Simulation summary

Zr6GeBi2 (P-62m), P-62m-type order, 50% pairs of dissimilar atoms by r2SCAN -> atomic volume 22.7 Å^3/atom
In4AlP3As2 (Imm2) by MS0 -> atomic volume 25.7 Å^3/atom
Hf4CrN4 (I4/m) by MACE-MPA-0 (machine-learned potential) -> atomic volume 12.3 Å^3/atom
Ag8Zr (I4/mmm) by HSE06 -> atomic volume 18.2 Å^3/atom
Fe3Pt12Al (P4/mmm), +1.5% (001) biaxial strain by PBEsol -> atomic volume 14.6 Å^3/atom
MgAl2P2 (P6_3/mmc) by MS1 -> atomic volume 19.6 Å^3/atom
TaPt (Pm-3m) by HSE12 -> atomic volume 16.6 Å^3/atom
YSn2N3 (I4/mmm) by PET-OMAD-S (machine-learned potential) -> atomic volume 14.1 Å^3/atom
Mn3Co2PtIr2 (Fmm2) by PBEsol (remark: not the ground state) -> atomic volume 12.3 Å^3/atom
Sr2ZnN2O8 (C2/m) by MACE-MPA-0 (machine-learned potential) -> atomic volume 13.9 Å^3/atom
Mn6ZnSnN2 (P4/mmm) by PET-OMat-S (machine-learned potential) -> atomic volume 11.6 Å^3/atom
Co2Sn3 (P-3m1) by OFR2 -> atomic volume 17.3 Å^3/atom